Calculated properties

With B3PW91, we obtain for Li2ZnF4 in I4/mmm a calculated smallest direct gap of 7.999 eV.
With DFT (PBEsol), we obtain for RbAlTe2 in C2/c a calculated smallest direct gap of 2.295 eV.
Calculations on GaAl5SbAs5 in P3m1 with WC yield a calculated smallest direct gap of 0.155 eV.
With DD-r²SCANH, we obtain for ZnAlBO4 in I-4 (+0.8% biaxial strain in the (001) plane) a calculated smallest direct gap of 8.231 eV.
Calculations on Ga4P3Sb in P-43m with r²SCAN50 yield a calculated smallest direct gap of 3.083 eV.
With HSE06 hybrid DFT, we obtain for CuGaSnSe4 in I-4 a calculated smallest direct gap of 1.581 eV.
Calculations on LiCuP2 in C2/m (on the lattice of LiAuP2) with HSE06 hybrid DFT yield a calculated smallest direct gap of 2.087 eV.
With HSE06 hybrid DFT, we obtain for half-Heusler HfPdSn (+2.4% biaxial strain in the (111) plane) a calculated smallest direct gap of 1.572 eV.